First-principles data

Formula, System, Functional, Remark, Result
aqueous oxidation of the Si-Si bond of SiF-Si across the dimer of a nine-atom cage cut from Si(100) and capped with H (a cluster model of silicon) by HO2⁻, multistep oxidation in 1 M etchant with 3 extra explicit solvent waters, LC-ωPBE-D3(BJ)/SMD//B3LYP-D4, this method missed its lab check, "Gibbs energy barrier at 25 °C (largest rise from the reactants or any minimum reached first, even off the path) 70.3 kJ/mol; log10 of the Eyring rate per bond in s⁻¹ (25 °C, 1 mol/L of etchant) 0.5"
HF-mediated Si–O bond cleavage of Si(OH)2F-OH in water, "extra explicit waters: 3, etchant: 1 M, mechanism: associative, path: alternative to the lowest found", PBE0-D3(BJ)/SMD//B3LYP-D4, this method missed its lab check, Gibbs energy barrier at 25 °C (largest rise from the reactants or any minimum reached first) 45.8 kJ/mol
"the aqueous cleavage of the Si-O bond of C6H18O3Si3 (SMILES C[Si]1(C)O[Si](C)(C)[O:2][Si:1](C)(C)O1, between its mapped atoms) by acid hydrolysis with H3O⁺", "3 further explicit waters, etchant at 1 mol/L, associative path", ωB97M-V/C-PCM//B3LYP-D4, "this method missed its lab check; probably too high, as the hydronium must stay beside the bond", "Gibbs energy barrier at 25 °C (largest rise from the reactants or any minimum reached first) 91.9 kJ/mol; log10 of the Eyring rate per bond in s⁻¹ (25 °C, 1 mol/L of etchant) -3.3"
"SiH2(OH)-Si(GeH3)3 + H2O2 reaction in water (Si-Si bond oxidation, SiGe cluster model)", "3 further explicit waters, etchant at 1 mol/L, a second alternative to the lowest path found, multistep oxidation", ωB97M-V/C-PCM//B3LYP-D4, this method missed its lab check, Gibbs energy barrier at 25 °C (largest rise from the reactants or any minimum reached first) 105.4 kJ/mol
NH3-induced splitting of Si(OH)2F-OSiH3 (SiO2 model cluster) at its Si–O bond under aqueous conditions, "associative attack at 1 molar etchant, with 3 more water molecules included explicitly", DLPNO-CCSD(T)/CBS//B3LYP-D4 plus ωB97M-V/SMD solvation, this method missed its lab check, "Gibbs energy barrier at 25 °C (largest rise from the reactants or any minimum reached first) 110.3 kJ/mol; log10 of the Eyring rate per bond in s⁻¹ (25 °C, 1 mol/L of etchant) -6.5"
HF-induced splitting of Si(GeH3)2(OH)-GeH3 (SiGe model cluster) at its Si–Ge bond under aqueous conditions, "associative attack at 1 molar etchant, with 3 more water molecules included explicitly", ωB97M-V/C-PCM//B3LYP-D4, this method missed its lab check; ωB97M-V's barriers for Ge and SiGe are far above those from measured etch rates, "Gibbs energy barrier at 25 °C (largest rise from the reactants or any minimum reached first) 85.5 kJ/mol; log10 of the Eyring rate per bond in s⁻¹ (25 °C, 1 mol/L of etchant) -2.2"
hydrolytic cleavage in water of the germanium–hydrogen bond of germanium modeled as a Ge(GeH3)(OH)2–H cluster, "associative pathway in pure water, 3 extra explicit H2O", PBE0-D3(BJ)/SMD//B3LYP-D4, this method missed its lab check; ωB97M-V's barriers for Ge and SiGe are far above those from measured etch rates, "Gibbs energy barrier at 25 °C (largest rise from the reactants or any minimum reached first) 134.3 kJ/mol; log10 of the Eyring rate per bond in s⁻¹ (25 °C, in pure water) -10.7"
"reaction in water in which H2O2, acting with the F⁻ anion, oxidizes the Ge–Si bond of GeH2(SiH3)-SiH3 (a molecular model of SiGe)", "3 further explicit waters, etchant at 1 mol/L, its parts already together, an alternative to the lowest path found, multistep oxidation", r²SCAN-D4/SMD//B3LYP-D4, this method missed its lab check; ωB97M-V's barriers for Ge and SiGe are far above those from measured etch rates, Gibbs energy barrier at 25 °C (largest rise from the reactants or any minimum reached first) 63.6 kJ/mol
the aqueous cleavage of the Si-H bond of Si(SiH3)(OH)2-H (a cluster model of silicon) by OH⁻, "3 further explicit waters, etchant at 1 mol/L, associative path", ωB97M-V/SMD//B3LYP-D4, this method missed its lab check, "Gibbs energy barrier at 25 °C (largest rise from the reactants or any minimum reached first) 42.2 kJ/mol; log10 of the Eyring rate per bond in s⁻¹ (25 °C, 1 mol/L of etchant) 5.4; log10 of the second-order Eyring rate constant per bond in L mol⁻¹ s⁻¹ (25 °C, dilute limit) 7.1"
Si-N acid hydrolysis step in wet etching of H-rich nitride or polysilazane by aqueous H3O⁺ (cluster model SiH(NH2)2-NHSiH3), "extra explicit waters: 3, etchant: 1 M, mechanism: associative, path: alternative to the lowest found", DLPNO-CCSD(T)/CBS//B3LYP-D4 plus ωB97M-V/SMD solvation, this method missed its lab check; ωB97M-V's Si-N barriers are far below those from measured etch rates, Gibbs energy barrier at 25 °C (largest rise from the reactants or any minimum reached first) 82.6 kJ/mol
rupture of the Si–N linkage upon OH⁻ attack on Si(NH2)2F–NH2 (a molecular model of silicon nitride) in aqueous media, "associative attack at 1 molar etchant, with 3 more water molecules included explicitly", r²SCAN-D4/SMD//B3LYP-D4, this method missed its lab check; ωB97M-V's Si-N barriers are far below those from measured etch rates, "Gibbs energy barrier at 25 °C (largest rise from the reactants or any minimum reached first) 57.7 kJ/mol; log10 of the Eyring rate per bond in s⁻¹ (25 °C, 1 mol/L of etchant) 2.7"
rupture of the Si–N bond of Si(NH2)2F-NHSiH3 (a molecular model of silicon nitride) by the HF2⁻ anion together with the NH4⁺ cation in water, "associative alternative to the most favorable pathway found, 1 M etchant as a preformed complex, 3 added explicit waters", PBE0-D3(BJ)/SMD//B3LYP-D4, this method missed its lab check; ωB97M-V's Si-N barriers are far below those from measured etch rates, Gibbs energy barrier at 25 °C (largest rise from the reactants or any minimum reached first) 42.0 kJ/mol
Si-O cleavage by aqueous HO2⁻ (O-O bond preserved) in a SiF3-OSiH3 cluster representing SiO2, "extra explicit waters: 3, etchant: 1 M, mechanism: associative, path: alternative to the lowest found", ωB97M-V/SMD//B3LYP-D4, "this method missed its lab check; rough, as a constrained structure stands in for a saddle", Gibbs energy barrier at 25 °C (largest rise from the reactants or any minimum reached first) 64.1 kJ/mol
rupture of the Si–N linkage upon NH2O⁻ attack on Si(NH2)3–NH2 (a molecular model of silicon nitride) in aqueous media, "associative attack at 1 molar etchant, with 3 more water molecules included explicitly", PBE0-D3(BJ)/SMD//B3LYP-D4, this method missed its lab check; ωB97M-V's Si-N barriers are far below those from measured etch rates, "Gibbs energy barrier at 25 °C (largest rise from the reactants or any minimum reached first) 56.7 kJ/mol; log10 of the Eyring rate per bond in s⁻¹ (25 °C, 1 mol/L of etchant) 2.9"
Si–H bond-breaking reaction of the model silicon cluster SiH(SiH3)2-H with HF2⁻ in water, "associative attack at 1 molar etchant, with 6 more water molecules included explicitly", LC-ωPBE-D3(BJ)/SMD//B3LYP-D4, this method missed its lab check, "Gibbs energy barrier at 25 °C (largest rise from the reactants or any minimum reached first) 84.2 kJ/mol; log10 of the Eyring rate per bond in s⁻¹ (25 °C, 1 mol/L of etchant) -2.0"
aqueous hydrolysis of the silicon–nitrogen bond by H2O in silicon nitride modeled as the Si(NH2)2F-N(SiH3)2 cluster, "associative pathway in pure water, 3 extra explicit H2O", ωB97M-V/SMD//B3LYP-D4, "this method missed its lab check; probably overstates the barrier, as another protonated group would leave first; ωB97M-V's Si-N barriers are far below those from measured etch rates", "Gibbs energy barrier at 25 °C (largest rise from the reactants or any minimum reached first) 72.9 kJ/mol; log10 of the Eyring rate per bond in s⁻¹ (25 °C, in pure water) 0.0"
aqueous-phase Si–N bond scission via acidic hydrolysis with H3O⁺ at the SiF2-NH site of a SiF2NH(SiH2NH)2 ring cluster representing silicon nitride, "microsolvated by 3 additional waters, etchant at 1 mol L⁻¹, second alternative to the lowest-energy path found, associative mechanism", ωB97M-V/C-PCM//B3LYP-D4, "this method missed its lab check; rough, as a constrained structure stands in for a saddle; ωB97M-V's Si-N barriers are far below those from measured etch rates", Gibbs energy barrier at 25 °C (largest rise from the reactants or any minimum reached first) 64.5 kJ/mol
aqueous-phase reaction of OH⁻ with Si(SiH3)2F-SiH3 (Si cluster model) that breaks the Si-Si bond, "associative attack at 1 molar etchant, with 3 more water molecules included explicitly", LC-ωPBE-D3(BJ)/SMD//B3LYP-D4, "this method missed its lab check; rough, as its top isn't a saddle", "Gibbs energy barrier at 25 °C (largest rise from the reactants or any minimum reached first) 41.1 kJ/mol; log10 of the Eyring rate per bond in s⁻¹ (25 °C, 1 mol/L of etchant) 5.6"
Si–Si scission by aqueous HF/H3O⁺ in SiH(SiH3)2-SiH3 (Si cluster model), "3 additional explicit water molecules, 1 M preassociated etchant, direct pathway without an adduct, not the lowest pathway found", ωB97M-V/C-PCM//B3LYP-D4, this method missed its lab check, Gibbs energy barrier at 25 °C (largest rise from the reactants or any minimum reached first) 168.9 kJ/mol
water attack on cluster-modeled SiGe (Si(GeH3)2F-GeH3) with Si-Ge bond rupture in aqueous solution, "associative pathway in pure water, 3 extra explicit H2O", ωB97M-V/SMD//B3LYP-D4, this method missed its lab check; ωB97M-V's barriers for Ge and SiGe are far above those from measured etch rates, "Gibbs energy barrier at 25 °C (largest rise from the reactants or any minimum reached first) 81.4 kJ/mol; log10 of the Eyring rate per bond in s⁻¹ (25 °C, in pure water) -1.5"
"aqueous cleavage of the Zn-O bond of Zn(OH)(H2O)2-OGa(OH)2(H2O) (a cluster model of an oxide of In, Ga, Zn or Sn, such as IGZO or ITO) by oxalic acid", "extra explicit waters: 3, etchant: 1 M, path: new group binds to the metal first", LC-ωPBE-D3(BJ)/SMD//B3LYP-D4, "this method missed its lab check; the metal has fewer neighbors than in many solids, so may react far more easily than its film; the metal may hold too few waters; ωB97M-V's barriers on metals are below measured ones; forms with a further bridge, which can be much lower, were left out", "Gibbs energy barrier at 25 °C (largest rise from the reactants or any minimum reached first) 26.6 kJ/mol; log10 of the Eyring rate per bond in s⁻¹ (25 °C, 1 mol/L of etchant) 8.1"
oxidation of the SiGe model compound SiH2(GeH3)–H at the Si–H bond with HO2⁻ in aqueous solution, multistep oxidation in 1 M etchant with 3 extra explicit solvent waters, LC-ωPBE-D3(BJ)/SMD//B3LYP-D4, this method missed its lab check, "Gibbs energy barrier at 25 °C (largest rise from the reactants or any minimum reached first) 106.3 kJ/mol; log10 of the Eyring rate per bond in s⁻¹ (25 °C, 1 mol/L of etchant) -5.8"
wet-chemical Si-H bond oxidation by aqueous Cl2 in a SiH(SiH3)2-H cluster representing silicon, "3 additional explicit water molecules, 1 M etchant, single-step oxidation", r²SCAN-D4/SMD//B3LYP-D4, this method missed its lab check, "Gibbs energy barrier at 25 °C (largest rise from the reactants or any minimum reached first) 43.5 kJ/mol; log10 of the Eyring rate per bond in s⁻¹ (25 °C, 1 mol/L of etchant) 5.2"
the aqueous cleavage of the Si-N bond of Si(NHSiH3)2(OH)-NHSiH3 (a cluster model of silicon nitride) by H2SO4, "3 further explicit waters, etchant at 1 mol/L, its parts already together, an alternative to the lowest path found, associative path", r²SCAN-D4/SMD//B3LYP-D4, this method missed its lab check; ωB97M-V's Si-N barriers are far below those from measured etch rates, Gibbs energy barrier at 25 °C (largest rise from the reactants or any minimum reached first) 26.9 kJ/mol
aqueous-phase reaction of OH⁻ with Si(OH)F2-SiH3 (Si cluster model) that breaks the Si-Si bond, "associative attack at 1 molar etchant, with 3 more water molecules included explicitly", r²SCAN-D4/SMD//B3LYP-D4, this method missed its lab check, "Gibbs energy barrier at 25 °C (largest rise from the reactants or any minimum reached first) 49.7 kJ/mol; log10 of the Eyring rate per bond in s⁻¹ (25 °C, 1 mol/L of etchant) 4.1"
H2SO4-mediated Si–O bond hydrolysis in Si(OSiH3)2(OH)–OSiH3 (SiO2 cluster model) in water, "associative alternative to the most favorable pathway found, 1 M etchant as a preformed complex, 3 added explicit waters", PBE0-D3(BJ)/SMD//B3LYP-D4, this method missed its lab check, Gibbs energy barrier at 25 °C (largest rise from the reactants or any minimum reached first) 81.4 kJ/mol
"the aqueous cleavage of the Si-O bond of Si-OH at a corner of the cage Si4O6, whose other corners bear H (a cluster model of SiO2) by H3PO4", "3 further explicit waters, etchant at 1 mol/L, an alternative to the lowest path found, associative path", LC-ωPBE-D3(BJ)/SMD//B3LYP-D4, this method missed its lab check, Gibbs energy barrier at 25 °C (largest rise from the reactants or any minimum reached first) 48.3 kJ/mol
OH⁻-induced Ge–Ge cleavage of Ge(GeH3)2(OH)-GeH3 in water (cluster model for Ge), "associative attack at 1 molar etchant, with 3 more water molecules included explicitly", ωB97M-V/C-PCM//B3LYP-D4, this method missed its lab check; ωB97M-V's barriers for Ge and SiGe are far above those from measured etch rates, "Gibbs energy barrier at 25 °C (largest rise from the reactants or any minimum reached first) 75.9 kJ/mol; log10 of the Eyring rate per bond in s⁻¹ (25 °C, 1 mol/L of etchant) -0.5"
OH⁻-induced Si–O bond scission in Si(CH3)2(OH)–OSi(OH)3 (low-k OSG cluster model) in aqueous solution, "associative attack at 1 molar etchant, with 3 more water molecules included explicitly", PBE0-D3(BJ)/SMD//B3LYP-D4, this method missed its lab check, "Gibbs energy barrier at 25 °C (largest rise from the reactants or any minimum reached first) 86.6 kJ/mol; log10 of the Eyring rate per bond in s⁻¹ (25 °C, 1 mol/L of etchant) -2.4"
rupture of the In–O bond of In(OH)2(H2O)-OIn(OH)2(H2O) (a molecular model of In2O3) on attack by acetic acid in water, "extra explicit waters: 3, etchant: 1 M, path: new group binds to the metal first", r²SCAN-D4/SMD//B3LYP-D4, "this method missed its lab check; the metal has fewer neighbors than in many solids, so may react far more easily than its film; the metal may hold too few waters; ωB97M-V's barriers on metals are below measured ones; forms with a further bridge, which can be much lower, were left out", "Gibbs energy barrier at 25 °C (largest rise from the reactants or any minimum reached first, even off the path) 44.8 kJ/mol; log10 of the Eyring rate per bond in s⁻¹ (25 °C, 1 mol/L of etchant) 4.9"
aqueous cleavage of the Si-O bond of Si(OSiH3)3-OH (a cluster model of SiO2) by OH⁻, "associative attack at 1 molar etchant, with 3 more water molecules included explicitly", PBE0-D3(BJ)/SMD//B3LYP-D4, this method missed its lab check, "Gibbs energy barrier at 25 °C (largest rise from the reactants or any minimum reached first) 75.0 kJ/mol; log10 of the Eyring rate per bond in s⁻¹ (25 °C, 1 mol/L of etchant) -0.3"
the aqueous oxidation of the Ga-As bond of Ga(OH)2(H2O)-AsH2 (a cluster model of GaAs) by H2O2, "no further explicit waters, etchant at 1 mol/L, multistep oxidation", ωB97M-V/C-PCM//B3LYP-D4, "this method missed its lab check; B3LYP-D4 and ωB97M-V disagree, so the saddle may be misplaced; probably too high, as this functional overestimates saddles with a long O-O bond; the metal has fewer neighbors than in many solids, so may react far more easily than its film; the metal may hold too few waters; ωB97M-V's barriers on metals are below measured ones", "Gibbs energy barrier at 25 °C (largest rise from the reactants or any minimum reached first) 123.9 kJ/mol; log10 of the Eyring rate per bond in s⁻¹ (25 °C, 1 mol/L of etchant) -8.9"